Within DFT-r2SCAN, the (100) facet of Li3In (space group #139) (8.4-Å-thick slab) (remark: doubtful: it includes the strain energy of another functional's geometry) is found to have a surface energy σ of 0.63 J m⁻².

Within PW91, the (010) surface of Ga2AlAs3 (space group Imm2) (18.3 Å film) (remark: doubtful: it includes the strain energy of another functional's geometry) is found to have a surface energy σ of 0.59 J m⁻².

The (110) facet of CoSi2 (space group #123) (7.6-Å-thick slab) was studied in PET-OMat-S (machine-learned potential), where its surface energy σ equals 1.04 J m⁻².

Within MEAM (force field), the (110) facet of MnCo (space group #221) (9.9-Å-thick slab) is found to have a surface energy σ of 1.79 J m⁻².